Calculated properties

CrS2 (space group R3m, #160), nanosheet, 3 layers; rVV10 (remark: doubtful); ionization energy: 5.69 eV
Ca3InO (space group Pm-3m); r²SCAN; heat of formation: -1.57 eV per atom
CaCuO2 (space group P4/mmm, #123), substitutional K on the Ca site, 1 in 8; GGA-PBEsol; substitution energy: 4.12 eV
As2SSe2 (space group R-3m); PET-OMAD-S (machine-learned potential) (remark: doubtful: it includes the strain energy of another functional's geometry); heat of formation: -0.13 eV per atom
CaLa2CSn (space group P4/mmm), neutral La interstitial, 30-atom cell; r²SCAN; maximum displacement of a host atom from its unrelaxed position: 0.575 angstrom
BaPt2Al2(100) surface (space group P4/nmm, #129), 11.1 Å film; MS1 (remark: doubtful: it includes the strain energy of another functional's geometry); surface energy: 0.90 J/m²
Nb2Mo3N5 (space group P-6m2), neutral Mo vacancy (site 2 of 2), 40-atom cell, from the pure elements; HSE (remark: doubtful: it includes the strain energy of another functional's geometry); defect formation energy: 0.51 eV
Pd6SiSb2 (space group P31m), Bi substituting for Sb, 1 in 12; rMS-RPBEl; DOS within ~0.4 eV of E_F: 0.333 states/eV per atom